Formula & Symmetry & System & Theory & Remark & Result \\
\hline
Lu2ZrTiO7 & Imma & - & r2SCAN meta-GGA & - & direction-averaged hole mass m$_{h}$ (harmonic mean) 1.131 mₑ; median optical transition energy 8.236 eV \\
Cu$_{8}$GaGe$_{2}$ & Immm, no. 71 & - & DFT (PBEsol) & - & enthalpy of formation -0.01 eV per atom \\
In$_{7}$GeN$_{6}$As$_{2}$ & P1, no. 1 & closely spaced dopants & r2SCAN meta-GGA & - & closest separation of the Ge atom pair 3.806 Å \\
Sc$_{2}$S$_{2}$Te(010) surface & Immm, no. 71 & film thickness 12.6 Å & DFT-LDA & - & calculated bandgap energy 1.03 eV \\
NbVMo3 & Cmcm & - & PET-OMAD-S (machine-learned potential) & - & volume per atom 15.2 Å³ per atom \\
K$_{3}$Cu$_{3}$As$_{2}$ & R-3m, no. 166 & - & HSE06 hybrid DFT & - & calculated largest spacing between adjacent energy levels near the Fermi level 2.048 eV; calculated E$_{LUMO}$ − E$_{HOMO}$ 2.048 eV \\
Ba$_{2}$Au$_{6}$Ge$_{3}$ & P31m, no. 157 & neutral Ge$_{\mathrm{Au}}$ (4-fold site), calculated in a cell of 33 atoms & TM & - & electronic density of states near the Fermi level (within about 0.4 eV) 0.408 states/eV per atom \\
Pd3CuZn & Cmcm & - & WC & doubtful & electronic density of states near the Fermi level (within about 0.2 eV) 0.456 states/eV per atom \\
CrSi2-type niobium digermanide & - & - & DFT (PBEsol) & - & K$_{0}$ 159 GPa \\
NaFeGe$_{2}$O$_{6}$(001) surface & C2/c, no. 15 & film thickness 10.5 Å & MS1 & not the ground state & largest atomic spin magnetic moment 4.142 μB \\
Cd$_{3}$O$_{2}$Cl$_{2}$(010) surface & P2$_{1}$/c, no. 14 & film thickness 10.1 Å & r²SCAN+D4 & - & calculated bandgap energy 1.77 eV \\
La$_{2}$Pt$_{4}$InSi$_{3}$ & P-4m2, no. 115 & neutral V$_{\mathrm{Si}}$ (4-fold site), calculated in a cell of 30 atoms & DFT (PBEsol) & - & electronic density of states near the Fermi level (within about 0.4 eV) 0.585 states/eV per atom \\